When one impact of a neutral 25 eV H atom on H/Si(100)-(2×1) (two H per dimer, one on each atom) (along the normal, straight-in line passing 1.92 Å from Si (z = −1.2 Å) and 0.14 Å from Si (z = −2.5 Å), z from the top, slab at 0 K, depth convention positive below the host's highest atom) is calculated with r2SCAN molecular dynamics (remark: the pseudopotentials make the closest collision's repulsion too low; one trajectory, not a mean), the kinetic energy of the target slab 59.2 fs into the simulation is 1.30 eV and the kinetic energy of the target slab 99.5 fs into the simulation is 2.97 eV.
When one impact of a neutral 50 eV Ar atom on (0001) surface of α-quartz SiO2 with 9.7 geminal silanols per nm², after 6.3 OH/nm² have been substituted by F (polar angle 0°, impact parameter 0.42 Å relative to the outermost F and 1.70 Å relative to H 0.1 Å below the top, 0 K, depth referenced to the highest host atom (negative above)) is calculated with r2SCAN molecular dynamics (remark: the total energy wasn't well conserved; one trajectory, not a mean), the kinetic energy of the target slab 29.4 fs into the simulation is 31.55 eV, the kinetic energy of the target slab 39.9 fs into the simulation is 26.09 eV, the kinetic energy of the target slab 95.5 fs into the simulation is 17.23 eV, the kinetic energy of the target slab 131.1 fs into the simulation is 13.31 eV, the kinetic energy of the target slab 157.7 fs into the simulation is 16.26 eV and the kinetic energy of the target slab 210.6 fs into the simulation is 14.84 eV.
When one impact of a neutral 25 eV Cl atom on free monolayer of h-BN (incident along the normal, on a line that passes 0.71 Å from B at the top and 0.73 Å from N at the top, slab at 0 K, depths below the host's highest atom, negative above it) is calculated with r2SCAN molecular dynamics (remark: one trajectory, not a mean), the kinetic energy of the target slab 52.8 fs into the simulation is 8.03 eV, the kinetic energy of the target slab 93.8 fs into the simulation is 11.26 eV, the kinetic energy of the target slab 129.8 fs into the simulation is 9.72 eV, the kinetic energy of the target slab 161 fs into the simulation is 12.60 eV, the kinetic energy of the target slab 241.3 fs into the simulation is 10.89 eV and the kinetic energy of the target slab 283.2 fs into the simulation is 10.06 eV.
We ran r2SCAN molecular dynamics on one impact of a neutral 25 eV O atom on bare Cu(111) (incident along the normal, on a line that passes 0.71 Å from Cu at the top and 1.90 Å from Cu at the top, slab at 0 K, depths below the host's highest atom, negative above it) (remark: the total energy wasn't well conserved; one trajectory, not a mean) and found that its kinetic energy of the target slab 20.6 fs into the simulation is 9.07 eV, its kinetic energy of the target slab 26 fs into the simulation is 11.63 eV, its kinetic energy of the target slab 30.9 fs into the simulation is 11.10 eV, its kinetic energy of the target slab 36 fs into the simulation is 9.58 eV, its kinetic energy of the target slab 46.4 fs into the simulation is 7.70 eV and its kinetic energy of the target slab 51.9 fs into the simulation is 7.28 eV.